First-principles data

GW (G0W0@r²SCAN) gives HfOSe [P4/nmm] (start: r²SCAN) a theoretical E$_{g}$ of 1.91 eV.

r²SCAN gives trigonal Ba$_{3}$Al$_{2}$Si$_{4}$ [P$\bar{3}$m1] a V/N of 27.1 Å³/atom.

r²SCAN+U linear response predicts that monoclinic Li$_{4}$Ni$_{3}$Fe$_{4}$O$_{11}$ [C2/m] (transition: Néel) has a linear-response MFA antiferromagnetic transition temperature T_N of 526 K.

r²SCAN gives ThFeCoAs2 [P4/nmm] a V/N of 16.6 Å³/atom.